formula & space group & case & method & remark & substitution energy [eV] \\
\hline
MgCu2SiS4 & Pmn2_1 & Te-on-Mg substitution, on 1 of 4 sublattice sites & AM05 & doubtful: it includes the strain energy of another functional's geometry & 4.4 \\